Calculated properties

| compound | symmetry | case | method | remark | result | lab value |
|---|---|---|---|---|---|---|
| Co2RhNi3Mg6 | Immm | ε_biax = +2% in the (001) plane | TM | - | atomic volume 14 Å³/atom | - |
| La2Mn2O3Te2 | I4/mmm | on the lattice of La2Mn2O3Se2 | LAK | - | net magnetic moment μ 0.0 μB per atom | - |
| Tl2MnSnSe4 | I-42m | same cell size and shape as Tl2MnSnTe4 | DFT-PBEsol | - | maximum zone-centre phonon frequency ω_max of the modelled cell 230.4 cm^-1 | - |
| Sc2HfAu | P4/mmm | - | DFT-HSE06 | - | electronic density of states near the Fermi level (within about 0.2 eV) 0.830 states/eV per atom; average Fermi velocity 3.156 10⁵ m/s; Hill-averaged shear modulus GH 51.59 GPa; modulus of elasticity (Hill average) 130.5 GPa; elastic constant C11 171.1 GPa; elastic constant C12 34.75 GPa | - |
| WAlO4 | C2/m | -1% biaxial strain in the (001) plane | DFT-HSE06 | - | longest O bond length in the first coordination shell 2.011 Å; εzz (z normal to the (001) plane) 0.965 % | - |
| Au2PdSn | R3m | same cell size and shape as Au2CuSn | DFT-r2SCAN | - | electronic density of states near the Fermi level (within about 0.2 eV) 0.370 states/eV per atom; average Fermi velocity 8.901 10⁵ m/s; Drude plasma energy ħω_p averaged over directions 7.011 eV; ab-plane unscreened plasma frequency 6.886 eV; c-axis unscreened plasma energy 7.254 eV; ρ0λ averaged over transport directions 10.03 10⁻¹⁶ Ω m² | - |
| wurtzite BeO | P63mc | ε_biax = -2% in the (10-10) plane | DFT-PBEsol | - | static dielectric constant ε0 7 | unstrained BeO (P63mc): static permittivity = 6.8 (99.5% BeO ceramic) |
| CaYSeS | R3m | +2.4% [0001]/[1-100] shear strain | DFT-HSE06 | without LO-TO splitting | ω_max(Γ) 288 cm^-1 | - |
| ordered Sn0.375Si0.125Ge0.5 | Cm | - | DFT-r2SCAN | without LO-TO splitting | ω_max(Γ) 344 cm^-1 | - |
| orthorhombic PbBr2 | - | P = 2 GPa | DFT-HSE06 | - | computed lowest direct band-gap energy E_dir 4.172 eV | PbBr2 (Pnma) at ambient pressure: band gap = 4.23 eV (from exciton spectrum) |
| Sc4Sb3Se | Cmmm | - | HISS | - | computed band gap 0.0 eV | - |
| Sc3YAl2N6 | P-3m1 | - | vdW-DF2 | - | atomic volume 11 Å³/atom | - |
| Pb2AlTaO6 | Fm-3m | - | SevenNet-l3i5 (machine-learned potential) | without LO-TO splitting | ω_max(Γ) 803 cm^-1 | - |
| HfZrS2Te2 | P3m1 | - | DFT-r2SCAN | doubtful: it includes the strain energy of another functional's geometry | formation energy from the elements -1.4 eV/atom | - |
| CsNaLiP | R3m | - | DFT-PBEsol | - | formation energy from the elements -0.4 eV/atom | - |
| SrRu2BGe2 | P4/mmm | - | DFT-PBEsol | - | cell length a 4.155 Å; c lattice constant 5.625 Å; density 7.624 g/cc; mean nearest-neighbor separation 2.363 Å | - |